Computed values

We ran rev-vdW-DF2 on SiHCl2 on the Si-terminated (110) surface of Mo3Si precovered with 17.7 Mo/nm² (cell cross-section 1.35 nm^2) (remark: an adsorbed state may be short-lived) and found that its minimum bond length from adsorbed-species chlorine to surface molybdenum is 2.54 Å, its minimum bond length from adsorbed-species silicon to surface molybdenum is 2.49 Å, its intramolecular Cl–Si bond length of the adsorbed species is 2.23 Å and its intramolecular Si–H bond length of the adsorbed species is 1.50 Å.